First-principles data

With RPBE//rev-vdW-DF2, we obtain for atomic N adsorbed on Si-terminated hexagonal MoSi2(10-11) (remark: the same calculation in rev-vdW-DF2 missed its lab check) an energy of formation from NH3(g) and H2(g) of 0.72 eV.